DFT results

At the PBE-D3 level, Rh2(difluoroterephthalate)(fumarate)(dabco) at −1% strain shows an energy released on binding CF4 of 20.8 kJ/mol, a D_calc of 1.11 g/cc, a diameter of the largest included sphere (D_i) of 7.13 Å and a pore-limiting diameter (PLD) of 5.5 Å.